Computed values

[DFT-r2SCAN] RhBaSbO6 in P312, Pd replacing Rh, sublattice concentration 1/6: cell parameter a = 5.266 Å, lattice parameter c = 5.783 Å, average of the 6 shortest interatomic distances from the doping site = 2.002 Å, ΔV/V (per-atom volumes) = 0.070 %
[MS0] Ba5Bi2O2 in C2/m, (001) surface, 15.5 Å film: E_vac − E_CBM = 1.8 eV
[DFT-HSE06] potassium niobate (KNbO3) in Pm, Zr replacing K, sublattice concentration 1/6 (remark: doubtful): total spin magnetic moment of the cell = 0.500 μ_B, maximum site-projected spin moment = 0.080 μ_B
[DFT (LDA)] C49 TiSi2 in Cmcm, Cd substituting for Si (12-fold site), 1 in 20: density of states within about 0.4 eV of the Fermi energy = 0.306 states/eV per atom
[DFT-PBEsol] NbTi5C6 in C2/m: mean atomic volume = 10 A^3/atom
[r2SCAN+SOC] rock-salt strontium polonide: formation enthalpy = -1.7 eV atom⁻¹
[DFT-PBEsol] GaIn2Mg3 in Cmmm (remark: without LO-TO splitting): highest Γ-point phonon frequency = 221 cm⁻¹
[DFT-r2SCAN] Ta2RuSi2 in C2/m, Cu substituting for Ru, 1 in 6: cell parameter a = 8.669 Å, unit-cell edge length b = 8.663 Å, lattice parameter c = 3.946 Å, average of the 4 shortest interatomic distances from the doping site = 2.423 Å, ΔV/V (per-atom volumes) = -0.805 %
[DFT-PBEsol] Al3CuPt4 in Fmmm, (100)-oriented surface, 7.9 Å thick film: density of states within about 0.2 eV of the Fermi energy = 0.355 states/eV per atom
[DFT-HSE06] Al3Ru2 in I4/mmm, Ag replacing Ru, sublattice concentration 1/10: ΔE_sub = 2.0 eV
[DFT-r2SCAN] Au3La3As2PH3 in R3: bulk modulus K = 86 GPa
[LAK] Hg5CdMg2S8 in I-42m: calculated band gap E_g = 1.1 eV